beta-trisilicon tetranitride (#176), O–Si defect pair (O_i–Si_N), charge 0, spin 1/2, on the N site with 3 Si at a mean 1.74 Å, about C1 symmetry, nucleus: N with 3 Si at 1.72 to 1.75 Å, 3.33 Å from the atom with the most spin; r2SCAN on HSE06 geometries (remark: this charge is never the stable one; in a test radical the isotropic part was over 25% off the all-electron value); a_iso(¹⁴N): 4.70 MHz; nitrogen-14 anisotropic hyperfine parameter (A∥ − a)/2: 1.34 MHz
Si2N2O (Cmc21), Fe on Si's site, charge 0, spin 2, about C1 symmetry, nucleus: N with 2 Si at 1.73 Å and 1 Fe at 1.81 Å, 1.81 Å from the atom with the most spin; DD-PBE0 on HSE06 geometries; a_iso(¹⁴N): 1.50 MHz; nitrogen-14 anisotropic hyperfine parameter (A∥ − a)/2: -3.92 MHz; N↑ − N↓ in the atom's Voronoi cell: -0.132 electrons
hexagonal gallium mononitride, H–vacancy defect pair (H_i–Va_Ga), charge 0, spin 1, about Cs symmetry, nucleus: N with 3 Ga at 1.88 to 1.89 Å, 3.41 Å from the atom with the most spin; HSE06; a_iso(¹⁴N): 8.58 MHz; nitrogen-14 anisotropic hyperfine parameter (A∥ − a)/2: 2.87 MHz; ¹⁴N nuclear quadrupole coupling constant: -1.00 MHz; asymmetry parameter η: 0.04; N↑ − N↓ in the atom's Voronoi cell: 0.121 electrons; spin-up minus spin-down s occupation in the atom's PAW sphere: 0.007 electrons
wurtzite aluminium nitride (#186), H–vacancy defect pair (H_i–Va_Al), charge 0, spin 1, about Cs symmetry, nucleus: N with 3 Al at 1.87 to 1.89 Å, with the most spin, mean of 2 alike; PBEsol on HSE06 geometries; a_iso(¹⁴N): 9.49 MHz; nitrogen-14 anisotropic hyperfine parameter (A∥ − a)/2: 13.8 MHz; ¹⁴N nuclear quadrupole coupling constant: 4.02 MHz; N↑ − N↓ in the atom's Voronoi cell: 0.618 electrons